Computed values

Compound; Space group; System; Theory; Result
IrCoNiSi₆; Imm2, No. 44; (100) slab, film thickness 5.7 Å; PBEsol; "nearest-neighbor distance averaged over all atoms 2.304 Å; separation of the film's two opposite outermost atomic planes 3.901 Å; shortest interatomic distance 2.270 Å"
2H-MoTe2; P63/mmc; sheet, 2 layers; rev-vdW-DF2; "nearest-neighbor distance averaged over all atoms 2.737 Å; vertical distance between the top and bottom atoms 10.70 Å; mean layer spacing 7.066 Å"
MgTiAgTl; F-43m; (110) surface, 4.8 Å film; PBE; "nearest-neighbor distance averaged over all atoms 2.802 Å; separation of the film's two opposite outermost atomic planes 3.198 Å; shortest interatomic distance 2.664 Å"
Cu3In2AlO6; C2/m; (100) surface, 5.1 Å film; PBEsol; "nearest-neighbor distance averaged over all atoms 1.897 Å; separation of the film's two opposite outermost atomic planes 3.406 Å; shortest interatomic distance 1.817 Å"
B19 TiPt; -; (100) slab, film thickness 4.6 Å; PBE; "nearest-neighbor distance averaged over all atoms 2.635 Å; separation of the film's two opposite outermost atomic planes 2.548 Å; shortest interatomic distance 2.635 Å"
WP; P63mc; (10-10) surface, 7.8 Å film; PBEsol; "nearest-neighbor distance averaged over all atoms 2.351 Å; separation of the film's two opposite outermost atomic planes 5.094 Å; shortest interatomic distance 2.288 Å"
Si₂CGe; R3m, No. 160; (112̄0) slab, film thickness 6.9 Å; PBE; "nearest-neighbor distance averaged over all atoms 2.014 Å; separation of the film's two opposite outermost atomic planes 6.818 Å; shortest interatomic distance 1.845 Å"
CaGa₂GeTe; P6₃mc, No. 186; (112̄0) slab, film thickness 6.4 Å; PBE; "nearest-neighbor distance averaged over all atoms 2.668 Å; separation of the film's two opposite outermost atomic planes 4.778 Å; shortest interatomic distance 2.392 Å"